Calculated properties

formula	space group	case	functional	result
AuInS2	P42/m	ε_biax = -0.5% in the (001) plane	MGGAC	mean electron effective mass 1.76 electron masses
Cu7Si2	P-3m1	-	r2SCAN meta-GGA	volume 11.7 Å³ per atom
Na4LiI5	R-3m	-	HSE06 hybrid DFT	volume 32.7 Å³ per atom
ordered In0.125Al0.875P0.25As0.75	Pm	-	DFT-LDA	calculated smallest direct gap 1.400 eV